rev-vdW-DF2 predicts that the surface reaction Al(CH3)3Cl(ads) + RuCl(CO)3(ads) → Ru(CH3)Cl(CO)3(ads) + Al(CH3)2Cl(ads) on Ru(0001) (remark: this method missed its lab check; a bond is so stretched that an adsorbate may be little more than its pieces; close to its periodic image, so may depend on the cell's size; the barrier may be far too high, as the path may not begin at the reactant's lowest pose; the path may not begin at the reactant's pose; only an estimate, as no saddle converged) has an energy barrier measured from the isolated adsorbed reactants of 2.45 eV. rev-vdW-DF2 predicts that the reaction Al(CH3)3Cl* + MoCl3* → Al(CH3)2Cl* + Mo(CH3)Cl3* on Mo(111) (remark: this method missed its lab check; the barrier may be far too high, as the path may not begin at the reactant's lowest pose; only an estimate, as no saddle converged) has an energy barrier measured from the isolated adsorbed reactants of 2.43 eV.